Computed values

With r2SCAN+rVV10, we obtain for ordered MgTe0.5S0.5 in I-42d, tetragonal a bulk modulus of 49 GPa.
With r2SCAN+U+rVV10, we obtain for Br6 Cr1 Ti1 in P-31c, trigonal a bulk modulus of 18 GPa.